We ran r²SCAN+rVV10 on SiMe3(OMe) adsorbed on α-quartz SiO2(0001) with 9.7 geminal silanols per nm² (non-dissociative adsorption, θ = 0.70 nm⁻²) (remark: this method missed its lab check) and found that its adsorption energy (negative if bound) is -0.67 eV.